Calculated properties

Crystal & Symmetry & Case & lab value & Theory & Remark & Surface energy [J m-2] \\
\hline
AuCu3-type Ga3Lu (111) & - & 12.0 Å film & - & LDA & doubtful: it includes the strain energy of another functional's geometry & 1.21 \\
ordered Zr0.5Ti0.5N (010) & Pmmn, No. 59 & 8.8 Å film & - & WC & doubtful: it includes the strain energy of another functional's geometry & 1.50 \\
CoMn (10-10) & R-3m, No. 166 & 3.5 Å film & - & PBE & doubtful: it includes the strain energy of another functional's geometry & 3.15 \\
ordered PbS0.5Se0.5 (100) & P4/nmm, No. 129 & 4.2 Å film & - & PBEsol & - & 0.25 \\
BLaNNi (001) & P4/nmm, No. 129 & 7.5 Å film & - & RPBE & doubtful: it includes the strain energy of another functional's geometry & 0.66 \\
silver(I) chloride (10-10) & P6_3mc, No. 186 & 14.6 Å film & - & rSCAN & doubtful: it includes the strain energy of another functional's geometry & 0.06 \\
AsIMg2 (11-20) & R3m, No. 160 & 8.9 Å film & - & PET-OMat-S (machine-learned potential) & - & 0.23 \\
InGaNAs & P3m1 & (11-20) surface, 5.6 Å film & - & RPBE+D3 & doubtful: it includes the strain energy of another functional's geometry & 0.33 \\
ordered Ga0.5Al0.5P (11-20) & P3m1, No. 156 & 5.8 Å film & - & LDA & doubtful: it includes the strain energy of another functional's geometry & 1.01 \\
layered LiCoO2 & R-3m & (11-20) surface, 8.4 Å film & - & LAK & doubtful: it includes the strain energy of another functional's geometry & 2.62 \\
brookite TiO2 & Pbca & (010) surface, 9.3 Å film & TiO2 (brookite, Pbca): mean surface energy 1 J/m² (calorimetry) & PBE & - & 0.80 \\
WC-type vanadium mononitride (11-20) & P-6m2, No. 187 & 5.4 Å film & - & MACE-MPA-0 (machine-learned potential) & - & 2.02 \\
sphalerite (zinc sulphide) & - & (110)-oriented surface, 3.8 Å film & - & MACE-MPA-0 (machine-learned potential) & - & 0.33 \\
Zr2Si & I4/mcm & (100) surface, 13.1 Å film & - & MACE-MPA-0 (machine-learned potential) & - & 2.21 \\
BaGa4Sn & P3m1 & (11-20) surface, 7.1 Å film & - & LDA & doubtful: it includes the strain energy of another functional's geometry & 0.62 \\
vanadium dioxide(B) & C2/m, No. 12 & (001)-oriented surface, 6.2 Å film & - & PET-OMat-S (machine-learned potential) & - & 0.59 \\